First-principles data

Ag2Au5 (space group R-3m, No. 166)
functional: PET-OMAD-S (machine-learned potential)
E_f: -0.02 eV per atom

TiAl4C4 (space group P-3m1, No. 164)
functional: LAK
remark: doubtful: it includes the strain energy of another functional's geometry
E_f: -0.33 eV per atom

PdCoSi2 (space group P21, No. 4)
functional: LDA
E_f: -0.54 eV per atom

RuIrCo2 (space group C2/m)
functional: LDA
remark: doubtful: it includes the strain energy of another functional's geometry
E_f: 0.16 eV per atom